GaSc2AlB2N6 [Cm] by PBEsol -> electron band mass 1.10 m_0
Na<sub>2</sub>Zn<sub>3</sub>Te<sub>4</sub> [P-43m], neutral sodium-site vacancy (site 2 of 2), 36-atom cell by LDA -> calculated widest band gap in the vicinity of the Fermi level 0.891 eV, calculated E<sub>LUMO</sub> − E<sub>HOMO</sub> 0.000 eV
InGaMgO<sub>4</sub> [R3m], (11-20) surface, 8.3 Å film by LDA -> surface energy γ 1.42 J/m2
GaAl<sub>5</sub>P<sub>6</sub> [Cm], neutral aluminum-site vacancy (site 3 of 5), 36-atom cell, from the pure elements by SevenNet-0 (machine-learned potential) -> ΔE<sub>f</sub> 3.26 eV